DFT results

## NiAs-type aluminum phosphide (P63/mmc)
HSE06 hybrid DFT results
density ρ: 3.03 g/cm³
energy relative to competing phases: 293 meV atom⁻¹
measured: AlP (cubic, F-43m): density = 2.4 g/cm³ (300 K)

## antimony pentachloride (SbCl5) (P63/mmc)
r²SCAN+D4 results
density ρ: 2.64 g/cm³
energy relative to competing phases: 22 meV atom⁻¹

## CsLuCdTe3 (Cmcm)
r2SCAN meta-GGA results
density ρ: 5.92 g/cm³
energy relative to competing phases: -9 meV atom⁻¹
atomization energy per atom: 3.40 eV/atom
measured: density = 6.106 g/cm³ (orthorhombic, calculated from X-ray cell)

## SrRuSi2 (P21/m)
r2SCAN meta-GGA results
density ρ: 5.28 g/cm³
energy relative to competing phases: 18 meV atom⁻¹
atomization energy per atom: 4.97 eV/atom
total density of states (TDOS) at EF: 0.38 per eV per atom

## CaRhBi (Pnma)
r²SCAN+rVV10 results
density ρ: 8.55 g/cm³
energy relative to competing phases: 24 meV atom⁻¹
atomization energy per atom: 4.18 eV/atom
total density of states (TDOS) at EF: 0.50 per eV per atom

## LaNiIn4 (Cmcm)
r²SCAN+rVV10 results
density ρ: 8.04 g/cm³
energy relative to competing phases: -22 meV atom⁻¹
atomization energy per atom: 3.79 eV/atom
total density of states (TDOS) at EF: 0.37 per eV per atom

## wollastonite-1A (calcium metasilicate)
r2SCAN meta-GGA results
density ρ: 2.91 g/cm³
energy relative to competing phases: -28 meV atom⁻¹
atomization energy per atom: 6.33 eV/atom
measured: density = 2.909 g/cm³ (wollastonite, 298 K, X-ray)

## Ba4ZnO (Cmcm)
r2SCAN meta-GGA results
density ρ: 3.87 g/cm³
energy relative to competing phases: 53 meV atom⁻¹
atomization energy per atom: 3.03 eV/atom
total density of states (TDOS) at EF: 0.52 per eV per atom

## Ag2InBS4 (I-4)
r²SCAN+rVV10 results
density ρ: 4.89 g/cm³
energy relative to competing phases: 13 meV atom⁻¹
atomization energy per atom: 3.89 eV/atom

## ordered Mg0.5Zn0.5S (P-4m2)
r²SCAN+rVV10 results
density ρ: 3.06 g/cm³
energy relative to competing phases: 46 meV atom⁻¹
atomization energy per atom: 3.70 eV/atom

## LuCuO2 (R-3m)
r2SCAN meta-GGA results
density ρ: 7.76 g/cm³
energy relative to competing phases: 31 meV atom⁻¹
atomization energy per atom: 6.05 eV/atom

## Nd2Cu2Hg (P4/mbm)
r2SCAN meta-GGA results
density ρ: 9.11 g/cm³
energy relative to competing phases: 37 meV atom⁻¹
total density of states (TDOS) at EF: 0.79 per eV per atom

## α-V2O5 (Pmmn)
r²SCAN+U results
density ρ: 3.38 g/cm³
energy relative to competing phases: 11 meV atom⁻¹
measured: density = 3.36 g/cm³ (293 K)

## ThRh5As2 (Immm)
r2SCAN meta-GGA results
density ρ: 11.25 g/cm³
energy relative to competing phases: 13 meV atom⁻¹
atomization energy per atom: 5.61 eV/atom
total density of states (TDOS) at EF: 0.37 per eV per atom

## La4Bi2Te (I4/mmm)
DFT (PBEsol) results
density ρ: 7.81 g/cm³
energy relative to competing phases: 13 meV atom⁻¹
total density of states (TDOS) at EF: 0.79 per eV per atom

## Mn2CrI4Br2 (C2/m)
r2SCAN meta-GGA results
density ρ: 4.56 g/cm³
energy relative to competing phases: 15 meV atom⁻¹
atomization energy per atom: 2.84 eV/atom

## NaCl-type lanthanum monotelluride
r²SCAN+rVV10 results
density ρ: 6.56 g/cm³
energy relative to competing phases: -109 meV atom⁻¹
atomization energy per atom: 5.21 eV/atom
total density of states (TDOS) at EF: 0.69 per eV per atom
measured: density = 6.68 g/cm³ (cubic, theoretical density)

## YMg2Au3 (P-3m1)
r2SCAN meta-GGA results
density ρ: 10.21 g/cm³
energy relative to competing phases: 19 meV atom⁻¹
atomization energy per atom: 3.70 eV/atom
total density of states (TDOS) at EF: 0.41 per eV per atom

## Ho5NiPb3 (P63/mcm)
DFT (PBEsol) results
density ρ: 10.90 g/cm³
energy relative to competing phases: 9 meV atom⁻¹
total density of states (TDOS) at EF: 0.82 per eV per atom

## scheelite-type hafnium germanate
r²SCAN+rVV10 results
density ρ: 8.50 g/cm³
energy relative to competing phases: -21 meV atom⁻¹
atomization energy per atom: 6.59 eV/atom

## Pb2Ti3O8 (C2/m)
r2SCAN meta-GGA results
density ρ: 6.32 g/cm³
energy relative to competing phases: 27 meV atom⁻¹
atomization energy per atom: 5.95 eV/atom

## CuAsTe (Pnma)
vdW-DF3-opt2 results
density ρ: 5.92 g/cm³
energy relative to competing phases: 20 meV atom⁻¹
total density of states (TDOS) at EF: 0.21 per eV per atom

## AsHS2 (Cc)
r2SCAN meta-GGA results
density ρ: 2.63 g/cm³
energy relative to competing phases: 13 meV atom⁻¹
atomization energy per atom: 2.93 eV/atom

## cubic CaAuBi
r²SCAN+rVV10 results
density ρ: 9.14 g/cm³
energy relative to competing phases: -95 meV atom⁻¹
atomization energy per atom: 3.63 eV/atom
total density of states (TDOS) at EF: 0.09 per eV per atom

## Ni2FeO2(BO3) (Pbam)
r²SCAN+U results
density ρ: 5.16 g/cm³
energy relative to competing phases: -20 meV atom⁻¹
measured: density = 5.19 g/cm³ (bonaccordite, calculated from X-ray cell)

## BiNiSe (F-43m)
r²SCAN+rVV10 results
density ρ: 9.15 g/cm³
energy relative to competing phases: 295 meV atom⁻¹
atomization energy per atom: 3.37 eV/atom
total density of states (TDOS) at EF: 0.32 per eV per atom

## La6CoTl2 (Amm2)
r²SCAN+rVV10 results
density ρ: 7.83 g/cm³
energy relative to competing phases: 57 meV atom⁻¹
atomization energy per atom: 4.17 eV/atom
total density of states (TDOS) at EF: 0.80 per eV per atom

## BiSb3Te6 (Pm)
r²SCAN+rVV10 results
density ρ: 6.65 g/cm³
energy relative to competing phases: -4 meV atom⁻¹
atomization energy per atom: 2.76 eV/atom

## YB (R-3m)
r²SCAN+rVV10 results
density ρ: 4.85 g/cm³
energy relative to competing phases: 60 meV atom⁻¹
atomization energy per atom: 5.75 eV/atom

## FeIr2 (Cmmm)
r2SCAN meta-GGA results
density ρ: 17.85 g/cm³
energy relative to competing phases: 43 meV atom⁻¹
atomization energy per atom: 6.38 eV/atom
total density of states (TDOS) at EF: 0.73 per eV per atom

## ZrGeO3 (R-3)
r²SCAN+U+rVV10 results
density ρ: 4.52 g/cm³
energy relative to competing phases: 288 meV atom⁻¹

## lithium tetracyanoborate (LiBC4N4) (P-43m)
r2SCAN meta-GGA results
density ρ: 1.22 g/cm³
energy relative to competing phases: 442 meV atom⁻¹
atomization energy per atom: 5.77 eV/atom
measured: density = 1.228 g/cm³ (cubic, calculated from X-ray cell)